Q: What does r2SCAN+U give for RbFeTcO$_{5}$ [C2/m, #12]?
A: The maximum local magnetic moment is 3.61 μB, the magnetisation μ$_{0M}$ is 0.40 T and the magnetic energy difference ΔE = E$_{other}$ − E$_{FM}$ (lowest-energy other order) is 12 meV per magnetic atom.